DFT results

1. CsSnSb [P3m1]: PBEsol (remark: doubtful) average ε∞ 14.72, n_avg (long-wavelength limit, mean over directions) 3.837
2. ordered ZnS0.75Te0.25 [#121]: r2SCAN+D4 average ε∞ 6.096, n_avg (long-wavelength limit, mean over directions) 2.469, refractive index difference ne − no 0.010
3. Au4Mg2S7Se [#1]: PBEsol (remark: doubtful) average ε∞ 13.57, n_avg (long-wavelength limit, mean over directions) 3.684
4. Ag2PbO2 [C2/c], +2.4% biaxial strain in the (010) plane: PBEsol (remark: doubtful) average ε∞ 8.333, n_avg (long-wavelength limit, mean over directions) 2.887